r2SCAN meta-GGA run on MoV11 (001) surface (Immm, no. 71), slab thickness = 12.6 Å finished: mean distance to the nearest neighbour = 2.516 Å, distance between the film's outermost nuclei = 10.51 Å, shortest distance between two atoms = 2.466 Å
r2SCAN meta-GGA run on MgPdSr (100) surface (Pnma, no. 62), slab thickness = 15.0 Å finished: mean distance to the nearest neighbour = 2.858 Å, distance between the film's outermost nuclei = 14.21 Å, shortest distance between two atoms = 2.547 Å
r2SCAN meta-GGA run on HfRh3Ge2 (P63/mmc), (10-10) surface, 3.7 Å film finished: mean distance to the nearest neighbour = 2.490 Å, distance between the film's outermost nuclei = 2.341 Å, shortest distance between two atoms = 2.400 Å
r2SCAN meta-GGA run on S3Sc6Se2 (010) surface (C2/m, no. 12), slab thickness = 16.4 Å finished: mean distance to the nearest neighbour = 2.572 Å, distance between the film's outermost nuclei = 15.09 Å, shortest distance between two atoms = 2.505 Å
DFT (PBEsol) run on ordered Cd0.5Zn0.5S, film, in (110) orientation,, ~10 Å slab cut parallel to {21-30} of the hexagonal parent structure, with Se occupying the outermost S sites finished: mean distance to the nearest neighbour = 2.341 Å, height between the outermost atoms = 10.70 Å, distance from a replaced site to the nearest atom of the rest of the film = 2.374 Å
r2SCAN meta-GGA run on Hf3ZrC4 (P4/mmm), (110) surface, 9.2 Å film finished: mean distance to the nearest neighbour = 2.276 Å, distance between the film's outermost nuclei = 7.008 Å, shortest distance between two atoms = 2.223 Å
r2SCAN meta-GGA run on WMo2Ge4Si2 (Fmm2), (010) surface, 12.1 Å film finished: mean distance to the nearest neighbour = 2.580 Å, distance between the film's outermost nuclei = 10.98 Å, shortest distance between two atoms = 2.399 Å
HSE06 hybrid DFT run on PbSr3Te4 (110) surface (P4/mmm, no. 123), slab thickness = 16.4 Å finished: mean distance to the nearest neighbour = 3.258 Å, distance between the film's outermost nuclei = 13.48 Å, shortest distance between two atoms = 3.070 Å
DFT (PBEsol) run on ordered Sc0.2In0.8N, film, in (100) orientation,, approx. thickness: 7 Å, orientation: {310} (parent cubic basis), substitution: Y for outermost In finished: mean distance to the nearest neighbour = 2.174 Å, height between the outermost atoms = 7.758 Å, distance from a replaced site to the nearest atom of the rest of the film = 2.250 Å
r2SCAN meta-GGA run on Cu5Pt6Sb (001) surface (Immm, no. 71), slab thickness = 11.9 Å finished: mean distance to the nearest neighbour = 2.619 Å, distance between the film's outermost nuclei = 10.16 Å, shortest distance between two atoms = 2.575 Å
r2SCAN meta-GGA run on Rh3TaTi2 (110) surface (P4/mmm, no. 123), slab thickness = 4.1 Å finished: mean distance to the nearest neighbour = 2.576 Å, distance between the film's outermost nuclei = 2.198 Å, shortest distance between two atoms = 2.529 Å
r2SCAN meta-GGA run on FeNi2 (001) surface (Cmcm, no. 63), slab thickness = 7.0 Å finished: mean distance to the nearest neighbour = 2.428 Å, distance between the film's outermost nuclei = 5.323 Å, shortest distance between two atoms = 2.402 Å
HSE06 hybrid DFT run on CdPb2Se2Te (10-10) surface (P-3m1, no. 164), slab thickness = 11.1 Å finished: mean distance to the nearest neighbour = 2.850 Å, distance between the film's outermost nuclei = 9.638 Å, shortest distance between two atoms = 2.662 Å
r2SCAN meta-GGA run on MoRuV (110) surface (P4/nmm, no. 129), slab thickness = 8.5 Å finished: mean distance to the nearest neighbour = 2.474 Å, distance between the film's outermost nuclei = 6.511 Å, shortest distance between two atoms = 2.339 Å
r2SCAN meta-GGA run on Al2AuZr (010) surface (Cmcm, no. 63), slab thickness = 15.3 Å finished: mean distance to the nearest neighbour = 2.667 Å, distance between the film's outermost nuclei = 13.46 Å, shortest distance between two atoms = 2.590 Å
r2SCAN meta-GGA run on In8Sn (110) surface (I4/mmm, no. 139), slab thickness = 13.6 Å finished: mean distance to the nearest neighbour = 3.202 Å, distance between the film's outermost nuclei = 11.37 Å, shortest distance between two atoms = 3.167 Å
DFT (PBEsol) run on SeSnTe (110) surface (C2/m, no. 12), slab thickness = 7.6 Å finished: mean distance to the nearest neighbour = 2.706 Å, distance between the film's outermost nuclei = 6.386 Å, shortest distance between two atoms = 2.631 Å
r2SCAN+D3(BJ) run on 2H-MoSSe (P6_3mc, no. 186), ultrathin sheet, 4 monolayers finished: mean distance to the nearest neighbour = 2.446 Å, height between the outermost atoms = 22.27 Å, mean spacing of the layers = 6.354 Å
DFT (PBEsol) run on AgAu4Sn, film, in (010) orientation,, approximately 13 Å thick, indexed in the ordered unit cell, with In on the outermost Au sites finished: mean distance to the nearest neighbour = 2.891 Å, height between the outermost atoms = 12.53 Å, distance from a replaced site to the nearest atom of the rest of the film = 3.060 Å
HSE06 hybrid DFT run on ordered Hg0.25Zn0.75Te (010) surface (Cm, no. 8), slab thickness = 6.5 Å finished: mean distance to the nearest neighbour = 2.635 Å, distance between the film's outermost nuclei = 4.952 Å, shortest distance between two atoms = 2.595 Å
HSE06 hybrid DFT run on TaAsO5 (P4/n), (100) surface, 6.6 Å film finished: mean distance to the nearest neighbour = 1.726 Å, distance between the film's outermost nuclei = 6.682 Å, shortest distance between two atoms = 1.596 Å
r2SCAN meta-GGA run on Ag2Pd5 (001) surface (C2/c, no. 15), slab thickness = 3.6 Å finished: mean distance to the nearest neighbour = 2.657 Å, distance between the film's outermost nuclei = 2.674 Å, shortest distance between two atoms = 2.628 Å
r2SCAN meta-GGA run on Au6BiSn2 (001) surface (C2/c, no. 15), slab thickness = 7.0 Å finished: mean distance to the nearest neighbour = 2.782 Å, distance between the film's outermost nuclei = 6.083 Å, shortest distance between two atoms = 2.721 Å
r2SCAN meta-GGA run on Ag2Al2Co (100) surface (I4mm, no. 107), slab thickness = 11.8 Å finished: mean distance to the nearest neighbour = 2.564 Å, distance between the film's outermost nuclei = 11.52 Å, shortest distance between two atoms = 2.375 Å